DFT (r2SCAN) gives a slab model of the (100) surface of rubidium calcium antimonide RbCaSb (about 11 Å thick, with Mg for the outermost Ca) an electron affinity of 2.46 eV. DFT (r2SCAN) gives the (110) surface of BaAu2Al3 [C2/m] (4.2 Å film) a mean distance to the nearest neighbour of 2.618 Å, a distance between the film's outermost nuclei of 3.466 Å and a shortest distance between two atoms of 2.468 Å. r²SCAN+rVV10 gives B_C in KNiAu3C6N6 [No. 149] (1 in 12) a calculated widest gap near the Fermi level of 1.744 eV and a calculated gap between filled and empty levels of 0.613 eV. DFT (r2SCAN) gives Sb_Ge (site 3 of 6) in Sn2SiGe3 [No. 1] (1 in 12) a lattice constant a of 4.239 Å, a lattice constant b of 7.360 Å, a lattice constant c of 11.19 Å, a mean distance from the doped site to its 4 nearest neighbours of 2.716 Å and a change in volume per atom of 3.109 %. HISS gives a slab model of the (100) surface of barium cadmium bismuth fluoride BaCdBiF (about 9 Å thick (on the ordered crystal's own axes)) an ionization potential of 3.26 eV. hybrid DFT (HSE06) predicts that the scandium gallium aluminum nitride ScGa2AlN4 [No. 38] has a calculated widest gap near the Fermi level of 3.686 eV and a calculated gap between filled and empty levels of 3.686 eV. PBE0-1/3 predicts that Vac_Si[0] in Ca3Fe3Si2SbO14 [No. 150] (46-atom cell) (remark: not the ground state; doubtful) has a calculated widest gap near the Fermi level of 3.109 eV, a calculated gap between filled and empty levels of 3.109 eV, a net spin moment of the cell of 26 μB and a largest spin moment on one atom of 4.107 μB. AM05 predicts that Ba2PdPH [No. 11] has a volume of 25.1 Å³ per atom.